Calculations on Ti4Ge4Sb3Te (P4/nmm) with r²SCAN+rVV10 yield a theoretical density of 7.07 g/cm³, a formation energy ΔE_cp relative to the most competing phases of -1 meV per atom, an atomization energy per atom of 4.42 eV per atom and a DOS at E_F of 0.35 per eV per atom.
With DFT (r2SCAN), we obtain for Mg3Ti4GeO12 (R-3) a theoretical density of 3.85 g/cm³, a formation energy ΔE_cp relative to the most competing phases of 29 meV per atom and an atomization energy per atom of 6.13 eV per atom.
Calculations on LaNi (Cmcm) with DFT (r2SCAN) yield a theoretical density of 7.22 g/cm³, a formation energy ΔE_cp relative to the most competing phases of -15 meV per atom, an atomization energy per atom of 4.56 eV per atom and a DOS at E_F of 0.79 per eV per atom.
With r²SCAN+U, we obtain for ZnFe5O9 (P21/c) a theoretical density of 5.35 g/cm³ and a formation energy ΔE_cp relative to the most competing phases of 47 meV per atom.
Calculations on V2CdC (P-3m1) with DFT (r2SCAN) yield a theoretical density of 7.03 g/cm³, a formation energy ΔE_cp relative to the most competing phases of 43 meV per atom, an atomization energy per atom of 4.89 eV per atom and a DOS at E_F of 0.48 per eV per atom.
With r²SCAN+rVV10, we obtain for Ca2BiI (I41/amd) a theoretical density of 5.02 g/cm³ and an atomization energy per atom of 3.47 eV per atom.
Calculations on MgZnBeTe3 (P31) with r²SCAN+rVV10 yield a theoretical density of 4.82 g/cm³, a formation energy ΔE_cp relative to the most competing phases of 27 meV per atom and an atomization energy per atom of 3.13 eV per atom.
With DFT (r2SCAN), we obtain for ScNbO4 (C2/m) a theoretical density of 4.08 g/cm³ and an atomization energy per atom of 6.98 eV per atom.
With r²SCAN+U, we obtain for CsRu3O6 (P21/m) a theoretical density of 5.11 g/cm³ and a formation energy ΔE_cp relative to the most competing phases of 35 meV per atom.
Calculations on Ni2GaSb (Cmcm) with DFT (r2SCAN) yield a theoretical density of 8.30 g/cm³, a formation energy ΔE_cp relative to the most competing phases of 44 meV per atom, an atomization energy per atom of 3.96 eV per atom and a DOS at E_F of 0.55 per eV per atom.
Calculations on Ba8Ru4TaW3O24 (Pm-3m) with DFT (r2SCAN) yield a theoretical density of 8.22 g/cm³, a formation energy ΔE_cp relative to the most competing phases of 54 meV per atom, an atomization energy per atom of 6.10 eV per atom and a DOS at E_F of 0.16 per eV per atom.
With r²SCAN+rVV10, we obtain for MgIn4ON4 (Cmc21) a theoretical density of 6.22 g/cm³, a formation energy ΔE_cp relative to the most competing phases of 82 meV per atom and an atomization energy per atom of 4.09 eV per atom.
With DFT (r2SCAN), we obtain for NiAs-type BaO (P63/mmc) a theoretical density of 6.20 g/cm³, a formation energy ΔE_cp relative to the most competing phases of 15 meV per atom and an atomization energy per atom of 5.18 eV per atom. Experiment gives BaO (Fm-3m) a density of 5.992 g/cm³ and a cohesive energy of 5.12 eV per atom (atomization enthalpy at 298 K, from measured heats, thermochemical cycle).
With DFT (r2SCAN), we obtain for NiIrSi4 (I41/amd) a theoretical density of 7.14 g/cm³, a formation energy ΔE_cp relative to the most competing phases of -4 meV per atom, an atomization energy per atom of 5.55 eV per atom and a DOS at E_F of 0.19 per eV per atom.
Calculations on Pr2AlO3N (Immm) with DFT (r2SCAN) yield a theoretical density of 6.88 g/cm³.
With DFT (r2SCAN), we obtain for AgAl12 (R-3) a theoretical density of 3.43 g/cm³, a formation energy ΔE_cp relative to the most competing phases of 28 meV per atom, an atomization energy per atom of 3.52 eV per atom and a DOS at E_F of 0.36 per eV per atom.